Calculated properties

Sc3InB4 [Pmmm] by vdW-DF-cx (remark: doubtful: it includes the strain energy of another functional's geometry) -> formation energy -0.7 eV per atom